First-principles data

amorphous Si3N4 with 4.3 NH2 and 4.3 NH per nm², N atom (bonded to 2 H and N; donating an H bond to N) of intact adsorbed N2H4, coverage 0.86 per nm² by r2SCAN on r2SCAN+rVV10 geometries (remark: one small patch, and a learned potential made the glass; the surface is metastable, as it has a lower form) → Bader charge of N (ground state) -0.83 e, Bader charge of N (with the core hole, counting its charge) -0.89 e, adsorbate's gain of Bader electrons with the core hole (which overstates the charge transfer) 0.21